Q: What does PBEsol give for Cs2NaAsBr5Cl [I4mm]?
A: The cell volume per atom is 32.5 Å³/atom.